Simulation summary

amorphous In-Ga-Zn-O (In:Ga:Zn = 3:2:1), O atom (neighbours Ga at 1.91 Å (which has 4 O), In at 2.15 Å (4 O), In at 2.15 Å (6 O), Zn at 2.18 Å (5 O); 3.19 Å from the defect) at an O vacancy with one H 3.1 Å away (charge 0; as H on metal; the missing O was bonded to 2 In and 2 Ga; the metals nearest to the vacant site are Zn at 2.2 Å, In at 2.2 Å, In at 2.3 Å, In at 2.5 Å and Ga at 3.6 Å) | LAK on r2SCAN geometries (remark: not checked against measurements; a learned potential made the glass; it may ionize in a larger cell; this form is never the stable one in HSE06) | isotropic ¹⁷O hyperfine constant a_iso -68.2 MHz | smallest-magnitude principal component of the oxygen-17 hyperfine interaction -61.1 MHz | principal ¹⁷O hyperfine coupling constant of intermediate magnitude -61.2 MHz | largest-magnitude principal value of the ¹⁷O hyperfine tensor -82.2 MHz
amorphous Ga-Zn oxide (Ga:Zn = 1:1), O atom (neighbours Ga at 1.84 Å (which has 4 O), Zn at 1.98 Å (4 O), Zn at 2.02 Å (3 O), Zn at 2.08 Å (5 O); 3.36 Å from the defect) at an O vacancy holding one H (charge 0; as H on metal; the missing O was bonded to 1 Ga and 3 Zn; nearest metals Zn at 1.8 Å, Ga at 1.9 Å, Zn at 1.9 Å, Zn at 2.0 Å and Zn at 3.7 Å) | HSE06 on r2SCAN geometries (remark: not checked against measurements; a learned potential made the glass; it may ionize in a larger cell; this form is never the stable one in HSE06) | isotropic ¹⁷O hyperfine constant a_iso -52.1 MHz | smallest-magnitude principal component of the oxygen-17 hyperfine interaction -44.8 MHz | principal ¹⁷O hyperfine coupling constant of intermediate magnitude -44.9 MHz | largest-magnitude principal value of the ¹⁷O hyperfine tensor -66.7 MHz
amorphous Ga2O3, O atom (neighbours Ga at 1.87 Å (which has 4 O), Ga at 1.88 Å (4 O), Ga at 1.89 Å (3 O); 3.6 Å from the defect) at an O vacancy holding one H (charge 0; as H on metal; the missing O was bonded to 3 Ga; nearest metals Ga at 1.9 Å, Ga at 2.1 Å, Ga at 2.3 Å, Ga at 3.1 Å and Ga at 3.1 Å) | LAK on r2SCAN geometries (remark: not checked against measurements; a learned potential made the glass; this form is never the stable one in HSE06) | isotropic ¹⁷O hyperfine constant a_iso -99.0 MHz | smallest-magnitude principal component of the oxygen-17 hyperfine interaction -90.0 MHz | principal ¹⁷O hyperfine coupling constant of intermediate magnitude -91.0 MHz | largest-magnitude principal value of the ¹⁷O hyperfine tensor -117 MHz
amorphous In-Ga-Zn-O (In:Ga:Zn = 1:1:2), O atom (neighbours Zn at 1.90 Å (which has 2 O), Ga at 1.97 Å (5 O), Zn at 2.07 Å (3 O), Zn at 2.16 Å (5 O); 2.45 Å from the defect) at an O vacancy with one H 3.4 Å away (charge 0; as H on metal; the missing O was bonded to 1 Ga and 3 Zn; the metals nearest to the vacant site are Zn at 1.8 Å, Ga at 1.8 Å, Zn at 2.9 Å, Zn at 3.4 Å and Zn at 3.4 Å) | HSE06 on r2SCAN geometries (remark: not checked against measurements; a learned potential made the glass; this form is never the stable one in HSE06) | isotropic ¹⁷O hyperfine constant a_iso -34.9 MHz | smallest-magnitude principal component of the oxygen-17 hyperfine interaction -26.1 MHz | principal ¹⁷O hyperfine coupling constant of intermediate magnitude -26.4 MHz | largest-magnitude principal value of the ¹⁷O hyperfine tensor -52.1 MHz
amorphous-phase InGaZnO4, O atom (neighbours Ga at 1.85 Å (which has 4 O), Ga at 1.85 Å (3 O), In at 2.14 Å (6 O); 2.84 Å from the defect) at an O vacancy holding one H (charge 0; as H on metal; the missing O was bonded to 1 In, 1 Ga and 2 Zn; nearest metals Ga at 2.0 Å, Zn at 2.2 Å, In at 2.3 Å, Zn at 2.4 Å and In at 3.5 Å) | LAK on r2SCAN geometries (remark: not checked against measurements; a learned potential made the glass; it may ionize in a larger cell; this form is never the stable one in HSE06) | isotropic ¹⁷O hyperfine constant a_iso -58.4 MHz | smallest-magnitude principal component of the oxygen-17 hyperfine interaction -50.2 MHz | principal ¹⁷O hyperfine coupling constant of intermediate magnitude -50.5 MHz | largest-magnitude principal value of the ¹⁷O hyperfine tensor -74.6 MHz
a-In-Zn-O (cation ratio In:Zn = 2:1), O atom (neighbours In at 2.09 Å (which has 4 O), In at 2.15 Å (5 O), In at 2.20 Å (4 O); 2.6 Å from the defect) at an O vacancy with one H 2.6 Å away (charge 0; as H on metal; the missing O was bonded to 3 In and 1 Zn; the metals nearest to the vacant site are In at 1.8 Å, Zn at 1.9 Å, In at 2.2 Å, In at 2.7 Å and In at 3.4 Å) | LAK on r2SCAN geometries (remark: not checked against measurements; a learned potential made the glass; the structure isn't a minimum in HSE06; it may ionize in a larger cell; this form is never the stable one in HSE06) | isotropic ¹⁷O hyperfine constant a_iso -34.1 MHz | smallest-magnitude principal component of the oxygen-17 hyperfine interaction -24.5 MHz | principal ¹⁷O hyperfine coupling constant of intermediate magnitude -24.9 MHz | largest-magnitude principal value of the ¹⁷O hyperfine tensor -52.8 MHz
amorphous In-Ga-Zn oxide (In:Ga:Zn = 10:1:1), O atom (neighbours In at 2.08 Å (which has 5 O), In at 2.19 Å (5 O), In at 2.22 Å (4 O), In at 2.43 Å (5 O); 3.19 Å from the defect) at an O vacancy (charge +1; the missing O was bonded to 2 In and 1 Ga; nearest metals In at 1.8 Å, In at 2.2 Å, Ga at 2.8 Å, In at 3.2 Å and In at 3.5 Å) | LAK on r2SCAN geometries (remark: not checked against measurements; a learned potential made the glass; it may ionize in a larger cell; this form is never the stable one in HSE06) | isotropic ¹⁷O hyperfine constant a_iso -60.9 MHz | smallest-magnitude principal component of the oxygen-17 hyperfine interaction -46.4 MHz | principal ¹⁷O hyperfine coupling constant of intermediate magnitude -46.6 MHz | largest-magnitude principal value of the ¹⁷O hyperfine tensor -89.7 MHz
a-In-Zn-O (cation ratio In:Zn = 1:5), O atom (neighbours Zn at 1.95 Å (which has 4 O), Zn at 1.96 Å (5 O), Zn at 1.99 Å (4 O), In at 2.15 Å (4 O); 3.33 Å from the defect) at an O vacancy holding one H (charge 0; as H on metal; the missing O was bonded to 2 In and 1 Zn; nearest metals Zn at 2.0 Å, In at 2.1 Å, In at 2.6 Å, Zn at 2.8 Å and Zn at 3.0 Å) | LAK on r2SCAN geometries (remark: not checked against measurements; a learned potential made the glass; it may ionize in a larger cell; this form is never the stable one in HSE06) | isotropic ¹⁷O hyperfine constant a_iso -26.9 MHz | smallest-magnitude principal component of the oxygen-17 hyperfine interaction -19.9 MHz | principal ¹⁷O hyperfine coupling constant of intermediate magnitude -20.1 MHz | largest-magnitude principal value of the ¹⁷O hyperfine tensor -40.6 MHz
amorphous In-Zn oxide (In:Zn = 5:1), O atom (neighbours Zn at 1.85 Å (which has 3 O), Zn at 1.98 Å (4 O), In at 2.08 Å (4 O); 2.38 Å from the defect) with the most spin in its sphere at interstitial H (charge 0; as H on metal; nearest metals Zn at 1.8 Å, In at 2.2 Å, In at 2.8 Å, In at 3.0 Å and Zn at 3.1 Å) | HSE06 on r2SCAN geometries (remark: a learned potential made the glass; the structure isn't a minimum in HSE06; this form is never the stable one in HSE06) | isotropic ¹⁷O hyperfine constant a_iso -17.0 MHz | smallest-magnitude principal component of the oxygen-17 hyperfine interaction 37.0 MHz | principal ¹⁷O hyperfine coupling constant of intermediate magnitude 39.0 MHz | largest-magnitude principal value of the ¹⁷O hyperfine tensor -126 MHz
a-In-Ga-O (cation ratio In:Ga = 1:5), O atom (neighbours Ga at 1.87 Å (which has 4 O), Ga at 1.87 Å (4 O), Ga at 2.27 Å (5 O); 2.55 Å from the defect) at an O vacancy holding one H (charge 0; as H on metal; the missing O was bonded to 3 Ga; nearest metals Ga at 2.1 Å, Ga at 2.3 Å, Ga at 2.5 Å, Ga at 3.2 Å and In at 3.4 Å) | LAK on r2SCAN geometries (remark: not checked against measurements; a learned potential made the glass; this form is never the stable one in HSE06) | isotropic ¹⁷O hyperfine constant a_iso -80.0 MHz | smallest-magnitude principal component of the oxygen-17 hyperfine interaction -67.0 MHz | principal ¹⁷O hyperfine coupling constant of intermediate magnitude -68.0 MHz | largest-magnitude principal value of the ¹⁷O hyperfine tensor -105 MHz
a-Ga-Zn-O (cation ratio Ga:Zn = 5:1), O atom (neighbours Ga at 1.79 Å (which has 3 O), Ga at 1.82 Å (4 O), Zn at 2.08 Å (5 O); 3.11 Å from the defect) at an O vacancy with one H 2.2 Å away (charge 0; as H on metal; the missing O was bonded to 2 Ga and 1 Zn; the metals nearest to the vacant site are Ga at 1.8 Å, Ga at 2.0 Å, Zn at 2.4 Å, Ga at 3.1 Å and Ga at 3.1 Å) | LAK on r2SCAN geometries (remark: not checked against measurements; a learned potential made the glass; this form is never the stable one in HSE06) | isotropic ¹⁷O hyperfine constant a_iso -13.8 MHz | smallest-magnitude principal component of the oxygen-17 hyperfine interaction -1.4 MHz | principal ¹⁷O hyperfine coupling constant of intermediate magnitude -1.9 MHz | largest-magnitude principal value of the ¹⁷O hyperfine tensor -38.1 MHz
a-In-Zn-O (cation ratio In:Zn = 1:2), O atom (neighbours Zn at 1.97 Å (which has 4 O), Zn at 2.04 Å (4 O), Zn at 2.04 Å (4 O), In at 2.26 Å (5 O); 2.97 Å from the defect) at an O vacancy with one H 2.4 Å away (charge 0; as H on metal; the missing O was bonded to 2 In and 1 Zn; the metals nearest to the vacant site are In at 1.8 Å, Zn at 1.8 Å, In at 2.4 Å, In at 3.1 Å and Zn at 3.7 Å) | DFT-r2SCAN (remark: not checked against measurements; a learned potential made the glass; this form is never the stable one in HSE06) | isotropic ¹⁷O hyperfine constant a_iso -41.5 MHz | smallest-magnitude principal component of the oxygen-17 hyperfine interaction -27.0 MHz | principal ¹⁷O hyperfine coupling constant of intermediate magnitude -27.2 MHz | largest-magnitude principal value of the ¹⁷O hyperfine tensor -70.3 MHz